First-principles data

| Crystal | Symmetry | Case | Theory | Remark | Isotropic ⁶⁹Ga hyperfine coupling a [MHz] | Axial ⁶⁹Ga hyperfine coupling b (A∥ = a + 2b) [MHz] |
|---|---|---|---|---|---|---|
| wurtzite GaN | P63mc | Mn on Ga's site next to a vacancy of N, charge 0, spin 5/2, about Cs symmetry, nucleus: Ga with 4 N at 1.91 to 1.96 Å, 3.19 Å from the atom with the most spin, mean of 2 alike | PBEsol on HSE06 geometries | the isotropic part lacks core polarization | 11.0 | 0.80 |
| monoclinic Ga2O3 | - | V_O-V_O associate, charge +1, spin 1/2, on the O site with 3 Ga at a mean 1.91 Å and the O site with 3 Ga at a mean 1.87 Å, about C1 symmetry, nucleus: Ga with 3 O at 1.87 to 1.91 Å and 1 Ga at 2.56 Å, 2.56 Å from the atom with the most spin | DD-PBE0 on HSE06 geometries | this charge is never the stable one; the isotropic part lacks core polarization | 885 | 27.5 |
| zinc-blende GaP | F-43m | Ge on P's site, charge 0, spin 1/2, about C1 symmetry, nucleus: Ga with 3 P at 2.36 to 2.37 Å and 1 Ge at 2.38 Å, 2.38 Å from the atom with the most spin | PBEsol on HSE06 geometries | sensitive to the k-mesh; the isotropic part lacks core polarization | -27.4 | -0.74 |
| GaAs | - | Ga_As-Zn_Ga associate, charge 0, spin 1/2, about Cs symmetry, nucleus: Ga with 1 Ga at 2.40 Å and 3 As at 2.44 to 2.49 Å, 2.4 Å from the atom with the most spin | HSE | probably depends on the cell's size; rough, as it's sensitive to the k-mesh; the isotropic part lacks core polarization | -75.6 | -1.42 |